{"formula": "hafnia (HfO2)", "sg": "Pca2_1", "case": "interstitial S diffusion, path: the lowest for long-range travel along one line, charge -2", "xc": "PBEsol", "remark": "a rival form or path lies close; not checked against measurements", "ΔVm (> 0 if the migration barrier rises under compression) [Å3]": -0.4, "dE_m/dε for in-plane biaxial strain, (001) plane (ε > 0 in tension) [meV/%]": 38, "dE_m/dε (uniaxial stress ∥ [100], tensile ε > 0) [meV/%]": -25}